Simulation summary

We ran r²SCAN on an O atom (neighbours In at 2.12 Å (which has 4 O), Ga at 2.12 Å (6 O), In at 2.13 Å (6 O), In at 2.42 Å (6 O); 2.21 Å from the defect) at an O vacancy (charge +2; the missing O was bonded to 3 In and 1 Ga; nearest metals In at 2.1 Å, Ga at 2.3 Å, In at 2.5 Å, In at 3.0 Å and Ga at 3.3 Å) in amorphous InGaZnO4 (remark: not checked against measurements; a learned potential made the glass; includes a lasting rearrangement of the glass; without the cell's charged background, about 0.2 eV higher per unit of positive charge; with the core hole its sign may differ) and found that its O 1s binding energy shift without final-state effects, relative to the O average in the defect-free film is 0.34 eV and its change in the atom's initial-state O 1s binding energy on introducing the defect is 0.91 eV.

We ran r²SCAN on an O atom (bonded to 3 In and 1 Zn; 2.95 Å from the defect) at an O vacancy holding one H (charge +1; as H on metal; the missing O was bonded to 4 In; nearest metals In at 2.1 Å, In at 2.3 Å, In at 2.3 Å, In at 2.5 Å and Ga at 3.5 Å) in amorphous oxide with a metal composition of In:Ga:Zn = 3:1:2 (remark: not checked against measurements; a learned potential made the glass; without the cell's charged background, about 0.2 eV higher per unit of positive charge; with the core hole its sign may differ) and found that its O 1s binding energy shift without final-state effects, relative to the O average in the defect-free film is 0.39 eV and its change in the atom's initial-state O 1s binding energy on introducing the defect is 0.30 eV.

We ran r²SCAN on an O atom (bonded to 2 In, 1 Ga and 1 Zn; 3.34 Å from the defect) at an O vacancy (charge +2; the missing O was bonded to 1 In, 1 Ga and 1 Zn; nearest metals Ga at 2.3 Å, Zn at 2.4 Å, In at 2.5 Å, Ga at 2.7 Å and Zn at 3.2 Å) in amorphous In-Ga-Zn oxide (In:Ga:Zn = 1:3:6) (remark: not checked against measurements; a learned potential made the glass; without the cell's charged background, about 0.2 eV higher per unit of positive charge; with the core hole its sign may differ) and found that its O 1s binding energy shift without final-state effects, relative to the O average in the defect-free film is 0.02 eV and its change in the atom's initial-state O 1s binding energy on introducing the defect is -0.03 eV.

When an O atom (bonded to 1 In, 1 Ga and 2 Zn; 3.51 Å from the defect) at interstitial H (charge -1; as a hydroxyl; nearest metals Zn at 2.4 Å, Zn at 2.5 Å, Zn at 2.6 Å, In at 2.8 Å and Zn at 3.1 Å) in amorphous In-Ga-Zn oxide (In:Ga:Zn = 1:1:2) is calculated with r²SCAN (remark: not checked against measurements; a learned potential made the glass; it may ionize in a larger cell; metals trap two of the electrons, and in HSE06 such forms are almost never as stable as charge +1; without the cell's charged background, about 0.2 eV higher per unit of positive charge; with the core hole its sign may differ), the O 1s binding energy shift without final-state effects, relative to the O average in the defect-free film is 0.52 eV and the change in the atom's initial-state O 1s binding energy on introducing the defect is -0.10 eV.

When an O atom (bonded to 1 Ga and 2 Zn; 3.27 Å from the defect) at an O vacancy holding one H (charge -1; as H on metal; the missing O was bonded to 4 Zn; nearest metals Zn at 1.9 Å, Zn at 2.1 Å, Zn at 2.1 Å, Zn at 2.8 Å and Zn at 3.0 Å) in amorphous oxide with a metal composition of In:Ga:Zn = 1:1:4 is calculated with r²SCAN (remark: not checked against measurements; a learned potential made the glass; it may ionize in a larger cell; metals trap two of the electrons, and in HSE06 such forms are almost never as stable as charge +1; without the cell's charged background, about 0.2 eV higher per unit of positive charge; with the core hole its sign may differ), the O 1s binding energy shift without final-state effects, relative to the O average in the defect-free film is -0.15 eV and the change in the atom's initial-state O 1s binding energy on introducing the defect is 0.05 eV.

When an O atom (bonded to 1 In and 3 Ga; 2.81 Å from the defect) at an O vacancy (charge 0; the missing O was bonded to 3 Ga; nearest metals Ga at 1.5 Å, Ga at 1.6 Å, Ga at 2.3 Å, In at 3.1 Å and Ga at 3.4 Å) in amorphous In-Ga-O with In:Ga = 1:5 is calculated with r²SCAN (remark: not checked against measurements; a learned potential made the glass; with the core hole its sign may differ), the O 1s binding energy shift without final-state effects, relative to the O average in the defect-free film is 0.23 eV and the change in the atom's initial-state O 1s binding energy on introducing the defect is 0.04 eV.

We ran r²SCAN on an O atom (bonded to 3 In and 1 Ga; 3.78 Å from the defect) at an O vacancy (charge 0; the missing O was bonded to 3 In and 1 Zn; nearest metals In at 1.7 Å, In at 2.1 Å, Zn at 2.4 Å, In at 2.7 Å and Zn at 3.1 Å) in amorphous In-Ga-Zn oxide (In:Ga:Zn = 4:2:3) (remark: not checked against measurements; a learned potential made the glass; it may ionize in a larger cell; with the core hole its sign may differ) and found that its O 1s binding energy shift without final-state effects, relative to the O average in the defect-free film is -0.30 eV and its change in the atom's initial-state O 1s binding energy on introducing the defect is -0.15 eV.

When an O atom (bonded to 2 In and 1 Ga; 2.77 Å from the defect) at an O vacancy holding one H (charge +1; as H on metal; the missing O was bonded to 3 In and 1 Ga; nearest metals In at 2.2 Å, In at 2.3 Å, Zn at 2.8 Å, In at 2.8 Å and Ga at 3.3 Å) in amorphous oxide with a metal composition of In:Ga:Zn = 4:1:1 is calculated with r²SCAN (remark: not checked against measurements; a learned potential made the glass; without the cell's charged background, about 0.2 eV higher per unit of positive charge; with the core hole its sign may differ), the O 1s binding energy shift without final-state effects, relative to the O average in the defect-free film is -0.08 eV and the change in the atom's initial-state O 1s binding energy on introducing the defect is 0.03 eV.

We ran r²SCAN on an O atom (bonded to 2 In and 2 Ga; 2.65 Å from the defect) at an O vacancy (charge +2; the missing O was bonded to 2 In and 1 Ga; nearest metals Ga at 1.8 Å, In at 2.5 Å, In at 2.6 Å, In at 2.9 Å and In at 3.4 Å) in amorphous In-Ga oxide (In:Ga = 2:1) (remark: not checked against measurements; a learned potential made the glass; includes a lasting rearrangement of the glass; without the cell's charged background, about 0.2 eV higher per unit of positive charge; with the core hole its sign may differ) and found that its O 1s binding energy shift without final-state effects, relative to the O average in the defect-free film is 0.83 eV and its change in the atom's initial-state O 1s binding energy on introducing the defect is 0.35 eV.

We ran r²SCAN on an O atom (bonded to 2 In and 1 Ga; 3.20 Å from the defect) at interstitial H (charge -1; as a hydroxyl; nearest metals In at 2.6 Å, In at 2.6 Å, In at 2.7 Å, Ga at 2.8 Å and In at 2.8 Å) in amorphous oxide with a metal composition of In:Ga:Zn = 2:2:1 (remark: not checked against measurements; a learned potential made the glass; it may ionize in a larger cell; metals trap two of the electrons, and in HSE06 such forms are almost never as stable as charge +1; without the cell's charged background, about 0.2 eV higher per unit of positive charge; with the core hole its sign may differ) and found that its O 1s binding energy shift without final-state effects, relative to the O average in the defect-free film is -0.55 eV and its change in the atom's initial-state O 1s binding energy on introducing the defect is -0.18 eV.